CaAl2O4 [P21/m], Br substituting for O (site 3 of 4), 1 in 16 | r2SCAN+rVV10 (remark: doubtful: it includes the strain energy of another functional's geometry) | substitution energy E_sub: 7.7 eV
Ge1 Sb4 Se4 [P3̄m1], As_Ge center, sublattice concentration 1/4 | rVV10 (remark: doubtful) | substitution energy E_sub: 1.1 eV